amorphous In-Ga-Zn oxide (In:Ga:Zn = 1:1:2), O atom (bonded to 1 Ga and 2 Zn; 3.71 Å from the defect) at interstitial H (charge -1; as a hydroxyl; nearest metals Ga at 2.3 Å, Zn at 2.4 Å, Zn at 2.5 Å, Ga at 2.6 Å and In at 2.8 Å)
functional: HSE06 on r²SCAN geometries
remark: such values missed their lab check; a learned potential made the glass; metals trap two of the electrons, and in HSE06 such forms are almost never as stable as charge +1; includes a lasting rearrangement of the glass; the sign means little, as η is near 1
C_Q (e²qQ/h) of ¹⁷O: 4.77 MHz

amorphous Ga2O3 (a-Ga2O3), O atom (bonded to 3 Ga at 1.84 to 2.01 Å) (the lower in coupling of 2 such), defect-free, melt-quenched sample 3
functional: HSE06 on r²SCAN geometries
remark: such values missed their lab check; a learned potential made the glass
C_Q (e²qQ/h) of ¹⁷O: 5.21 MHz

amorphous In-Zn oxide (In:Zn = 1:3), O atom (bonded to 1 In and 3 Zn at 1.93 to 2.26 Å), defect-free, quenched sample 1
functional: LAK on r²SCAN geometries
remark: such values missed their lab check; a learned potential made the glass
C_Q (e²qQ/h) of ¹⁷O: 3.00 MHz

amorphous phase of In-Ga-Zn-O with 3:2:1 cation stoichiometry, O atom (bonded to 2 In and 2 Ga; 3.37 Å from the defect) at interstitial H (charge +1; as a hydroxyl; nearest metals Ga at 2.4 Å, In at 2.6 Å, In at 2.9 Å, In at 2.9 Å and In at 3.1 Å)
functional: LAK on r²SCAN geometries
remark: such values missed their lab check; a learned potential made the glass; includes a lasting rearrangement of the glass
C_Q (e²qQ/h) of ¹⁷O: -2.66 MHz

amorphous In-Ga-Zn oxide (In:Ga:Zn = 5:1:3), O atom (bonded to 3 In and 1 Zn; 3.21 Å from the defect) at an O vacancy holding one H (charge +1; as H on metal; the missing O was bonded to 2 In and 1 Zn; nearest metals In at 2.1 Å, In at 2.1 Å, Zn at 2.2 Å, In at 3.2 Å and Zn at 3.2 Å)
functional: LAK on r²SCAN geometries
remark: such values missed their lab check; a learned potential made the glass
C_Q (e²qQ/h) of ¹⁷O: 3.15 MHz

amorphous phase of In-Ga-Zn-O with 2:2:1 cation stoichiometry, O atom (bonded to 1 In, 1 Ga and 1 Zn at 1.83 to 2.10 Å), defect-free, melt-quenched sample 8
functional: r²SCAN with semicore states
remark: such values missed their lab check; a learned potential made the glass
C_Q (e²qQ/h) of ¹⁷O: 4.15 MHz

amorphous In-Ga-Zn oxide (In:Ga:Zn = 5:1:6), O atom (bonded to 1 In and 2 Zn at 1.91 to 2.04 Å), defect-free, quenched sample 3
functional: r2SCAN
remark: such values missed their lab check; a learned potential made the glass
C_Q (e²qQ/h) of ¹⁷O: 4.35 MHz
asymmetry η_Q of the quadrupole coupling tensor: 0.17

melt-quenched amorphous InGaZnO4 (quench rate 270 K/ps), O atom (bonded to 3 Ga at 1.85 to 1.99 Å), defect-free, melt-quenched sample 6
functional: HSE06 on r²SCAN geometries
remark: such values missed their lab check; a learned potential made the glass
C_Q (e²qQ/h) of ¹⁷O: 3.98 MHz

amorphous phase of In-Ga-Zn-O with 1:2:1 cation stoichiometry, O atom (bonded to 2 In and 2 Zn at 1.96 to 2.19 Å), defect-free, melt-quenched sample 3
functional: HSE06 on r²SCAN geometries
remark: such values missed their lab check; a learned potential made the glass; the sign means little, as η is near 1
C_Q (e²qQ/h) of ¹⁷O: 1.45 MHz

amorphous phase of In-Ga-Zn-O with 3:1:1 cation stoichiometry, O atom (bonded to 3 In and 1 Zn at 1.97 to 2.30 Å), defect-free, melt-quenched sample 3
functional: LAK on r²SCAN geometries
remark: such values missed their lab check; a learned potential made the glass
C_Q (e²qQ/h) of ¹⁷O: 2.35 MHz

amorphous indium gallium oxide with an atomic In:Ga ratio of 1:1, O atom (bonded to 3 In and 1 Ga at 1.88 to 2.36 Å), defect-free, melt-quenched sample 3
functional: LAK on r²SCAN geometries
remark: such values missed their lab check; a learned potential made the glass
C_Q (e²qQ/h) of ¹⁷O: -2.03 MHz

amorphous phase of In-Ga-Zn-O with 1:3:2 cation stoichiometry, O atom (bonded to 2 Ga and 1 Zn at 1.79 to 2.24 Å), defect-free, melt-quenched sample 3
functional: r²SCAN with semicore states
remark: such values missed their lab check; a learned potential made the glass; the sign means little, as η is near 1
C_Q (e²qQ/h) of ¹⁷O: -5.57 MHz

amorphous phase of In-Ga-Zn-O with 4:2:3 cation stoichiometry, O atom (bonded to 3 In at 2.07 to 2.15 Å), defect-free, melt-quenched sample 4
functional: r2SCAN
remark: such values missed their lab check; a learned potential made the glass
C_Q (e²qQ/h) of ¹⁷O: 3.66 MHz
asymmetry η_Q of the quadrupole coupling tensor: 0.41

amorphous indium zinc oxide with an atomic In:Zn ratio of 1:2, O atom (bonded to 3 In and 1 Zn; 3.84 Å from the defect) at interstitial H (charge +1; as a hydroxyl; nearest metals Zn at 2.5 Å, In at 2.5 Å, In at 2.7 Å, In at 2.7 Å and In at 2.8 Å)
functional: HSE06 on r²SCAN geometries
remark: such values missed their lab check; a learned potential made the glass
C_Q (e²qQ/h) of ¹⁷O: 1.73 MHz

amorphous In-Ga-Zn oxide (In:Ga:Zn = 2:1:2), O atom (bonded to 3 In and 1 Zn; 2.96 Å from the defect) at interstitial H (charge -1; as H on metal; nearest metals In at 1.9 Å, In at 2.0 Å, Zn at 3.1 Å, Zn at 3.3 Å and Zn at 3.5 Å)
functional: LAK on r²SCAN geometries
remark: such values missed their lab check; a learned potential made the glass; usually not the lowest form at this charge; includes a lasting rearrangement of the glass; the sign means little, as η is near 1
C_Q (e²qQ/h) of ¹⁷O: 2.73 MHz

amorphous phase of In-Ga-Zn-O with 4:1:1 cation stoichiometry, O atom (bonded to 4 In; 3.64 Å from the defect) at interstitial H (charge -1; as H on metal; nearest metals Zn at 1.7 Å, In at 2.3 Å, In at 2.4 Å, In at 2.5 Å and In at 3.0 Å)
functional: HSE06 on r²SCAN geometries
remark: such values missed their lab check; a learned potential made the glass; usually not the lowest form at this charge; includes a lasting rearrangement of the glass
C_Q (e²qQ/h) of ¹⁷O: 3.30 MHz

amorphous indium gallium oxide with an atomic In:Ga ratio of 3:1, O atom (bonded to 3 In and 1 Ga; to 2 In and 1 Ga without the defect; 3.99 Å from the defect) at interstitial H (charge -1; as H on metal; nearest metals In at 1.8 Å, In at 1.9 Å, Ga at 2.8 Å, Ga at 3.2 Å and In at 3.5 Å)
functional: LAK on r²SCAN geometries
remark: such values missed their lab check; a learned potential made the glass; usually not the lowest form at this charge; the sign means little, as η is near 1
C_Q (e²qQ/h) of ¹⁷O: 2.47 MHz

amorphous phase of In-Ga-Zn-O with 10:1:1 cation stoichiometry, O atom (bonded to 3 In and 1 Ga; 3.53 Å from the defect) at interstitial H (charge -1; as H on metal; nearest metals In at 1.8 Å, In at 2.1 Å, In at 2.8 Å, In at 2.8 Å and In at 2.8 Å)
functional: LAK on r²SCAN geometries
remark: such values missed their lab check; a learned potential made the glass; usually not the lowest form at this charge
C_Q (e²qQ/h) of ¹⁷O: 2.15 MHz

amorphous In-Ga oxide (In:Ga = 1:5), O atom (bonded to 1 In and 2 Ga at 1.86 to 2.15 Å), defect-free, quenched sample 1
functional: LAK on r²SCAN geometries
remark: such values missed their lab check; a learned potential made the glass
C_Q (e²qQ/h) of ¹⁷O: 6.38 MHz

amorphous In-Ga-Zn oxide (In:Ga:Zn = 2:1:1), O atom (bonded to 2 In and 1 Ga; 2.92 Å from the defect) at interstitial H (charge +1; as a hydroxyl; nearest metals In at 2.4 Å, In at 2.5 Å, Ga at 2.6 Å, In at 2.8 Å and In at 3.0 Å)
functional: r2SCAN
remark: such values missed their lab check; a learned potential made the glass
C_Q (e²qQ/h) of ¹⁷O: 3.83 MHz
asymmetry η_Q of the quadrupole coupling tensor: 0.86

amorphous gallium zinc oxide with an atomic Ga:Zn ratio of 1:1, O atom (bonded to 2 Ga and 1 Zn; 2.81 Å from the defect) at an O vacancy holding one H (charge +1; as H on metal; the missing O was bonded to 2 Ga and 2 Zn; nearest metals Zn at 1.6 Å, Zn at 1.9 Å, Ga at 3.1 Å, Zn at 3.1 Å and Ga at 3.2 Å)
functional: r2SCAN
remark: such values missed their lab check; a learned potential made the glass; includes a lasting rearrangement of the glass
C_Q (e²qQ/h) of ¹⁷O: 6.03 MHz
asymmetry η_Q of the quadrupole coupling tensor: 0.61

amorphous phase of In-Ga-Zn-O with 1:3:6 cation stoichiometry, O atom (bonded to 1 Ga and 3 Zn at 1.90 to 2.04 Å), defect-free, melt-quenched sample 3
functional: r2SCAN
remark: such values missed their lab check; a learned potential made the glass
C_Q (e²qQ/h) of ¹⁷O: -2.24 MHz
asymmetry η_Q of the quadrupole coupling tensor: 0.70

amorphous indium zinc oxide with an atomic In:Zn ratio of 5:1, O atom (bonded to 3 In and 1 Zn; 2.88 Å from the defect) at an O vacancy (charge 0; the missing O was bonded to 4 In; nearest metals In at 1.8 Å, In at 2.0 Å, In at 2.8 Å, In at 2.8 Å and In at 3.7 Å)
functional: HSE06 on r²SCAN geometries
remark: such values missed their lab check; a learned potential made the glass; the structure isn't a minimum in HSE06; it may ionize in a larger cell; includes a lasting rearrangement of the glass
C_Q (e²qQ/h) of ¹⁷O: 5.44 MHz

amorphous In2O3 (a-In2O3), O atom (bonded to 3 In; 3.33 Å from the defect) at interstitial H (charge -1; as H on metal; nearest metals In at 1.8 Å, In at 2.0 Å, In at 2.8 Å, In at 3.2 Å and In at 3.3 Å)
functional: r2SCAN
remark: such values missed their lab check; a learned potential made the glass; usually not the lowest form at this charge
C_Q (e²qQ/h) of ¹⁷O: 5.01 MHz
asymmetry η_Q of the quadrupole coupling tensor: 0.11

amorphous phase of In-Ga-Zn-O with 3:1:2 cation stoichiometry, O atom (bonded to 3 In and 1 Zn; 3.32 Å from the defect) at an O vacancy holding one H (charge +1; as H on metal; the missing O was bonded to 3 In and 1 Zn; nearest metals Zn at 1.7 Å, In at 2.2 Å, In at 2.5 Å, In at 2.6 Å and In at 3.4 Å)
functional: LAK on r²SCAN geometries
remark: such values missed their lab check; a learned potential made the glass; includes a lasting rearrangement of the glass
C_Q (e²qQ/h) of ¹⁷O: -1.36 MHz

amorphous phase of In-Ga-Zn-O with 1:4:1 cation stoichiometry, O atom (bonded to 1 In, 2 Ga and 1 Zn; 2.81 Å from the defect) at interstitial H (charge -1; as a hydroxyl; nearest metals Ga at 2.4 Å, Ga at 2.5 Å, In at 2.6 Å, Ga at 2.7 Å and In at 2.9 Å)
functional: LAK on r²SCAN geometries
remark: such values missed their lab check; a learned potential made the glass; metals trap two of the electrons, and in HSE06 such forms are almost never as stable as charge +1; includes a lasting rearrangement of the glass; the sign means little, as η is near 1
C_Q (e²qQ/h) of ¹⁷O: 3.10 MHz

amorphous indium zinc oxide with an atomic In:Zn ratio of 2:1, O atom (bonded to 4 In; 3.14 Å from the defect) at interstitial H (charge -1; as H on metal; nearest metals In at 1.8 Å, In at 2.1 Å, In at 2.7 Å, Zn at 3.1 Å and Zn at 3.4 Å)
functional: HSE06 on r²SCAN geometries
remark: such values missed their lab check; a learned potential made the glass; usually not the lowest form at this charge
C_Q (e²qQ/h) of ¹⁷O: -1.88 MHz

amorphous phase of In-Ga-Zn-O with 2:3:1 cation stoichiometry, O atom (bonded to 2 Ga and 1 Zn; 2.45 Å from the defect) at an O vacancy holding two H (charge +2; as one H on metal and a hydroxyl; the missing O was bonded to 1 In and 2 Ga; nearest metals Ga at 2.0 Å, In at 2.0 Å, Ga at 2.5 Å, Zn at 3.5 Å and Ga at 3.5 Å)
functional: HSE06 on r²SCAN geometries
remark: such values missed their lab check; a learned potential made the glass
C_Q (e²qQ/h) of ¹⁷O: 5.38 MHz